At the RPBE level, a (001)-oriented LuHf2IrGeAs surface (space group Pmmn) (slab: large) shows a *OH adsorption energy ΔE from RPBE of -0.51 eV.
According to RPBE, a (001)-oriented K2MgAu9 surface (space group Pmm2) (remark: relaxed again to a volume 8% larger than its try's) has a *OH adsorption energy ΔE from RPBE of -0.07 eV, a *CO adsorption energy ΔE from RPBE of -0.57 eV and a RPBE adsorption energy difference (OH minus CO) of 0.50 eV.
At the RPBE level, a (210)-oriented Ni8PdPt3Ir4O32 surface (space group P2) shows a *OH adsorption energy ΔE from RPBE of 0.59 eV.
At the RPBE level, a (001)-oriented SrIr4Al2Si2 surface (space group P4/mmm) shows a *OH adsorption energy ΔE from RPBE of -1.44 eV, a *H2O adsorption energy ΔE from RPBE of -0.57 eV and a RPBE adsorption energy difference (OH minus H2O) of -0.86 eV.
At the RPBE level, a (001)-oriented Mg29Hf6BiN4 surface (space group P2/m) shows a *OH adsorption energy ΔE from RPBE of -1.37 eV, a ΔE_Cl (RPBE) of -1.71 eV and a Cl adsorption energy minus OH adsorption energy (RPBE) of -0.34 eV.
According to RPBE, the (112) surface of PdAu (space group I41/amd) has a *OH adsorption energy ΔE from RPBE of 1.05 eV.
At the RPBE level, a (001)-oriented VW6MnZn8Al16 surface (space group Pm) (slab: large) shows a *OH adsorption energy ΔE from RPBE of -0.96 eV.
At the RPBE level, the (012) surface of Mn4Rh6O19 (space group P-1) (slab: large) shows a *OH adsorption energy ΔE from RPBE of 0.52 eV, a *OOH adsorption energy ΔE from RPBE of 3.46 eV and a RPBE adsorption energy difference (OH minus OOH) of -2.94 eV.